Compound  Space group  System  Functional  Theoretical E_gap [eV]  observed
(110)-oriented RbAuSeS2 surface  #15  thickness t = 10.9 Å  sX-LDA  2.17  -
(100)-oriented Y4SiGeS2 surface  #119  thickness t = 14.1 Å  HSE03  0.00  -
Hf5S7Se3  #8  freestanding sheet, 1L  rVV10  0.95  -
(010)-oriented cadmium sulfide surface  #59  thickness t = 12.7 Å  HSEsol+SOC  2.38  bulk CdS (P63mc): band gap 2.42 eV (bulk)
Hf3Pd3BiSb2  #189  -  HSE06  0.00  -
(110)-oriented ScFeIrRh surface  #216  thickness t = 6.5 Å  BEEF-vdW  0.00  -
MgW4Ir5  P4/mmm  -  HSE06  0.00  -
(001)-oriented PdNi2B surface  #63  thickness t = 6.6 Å  HSE06  0.00  -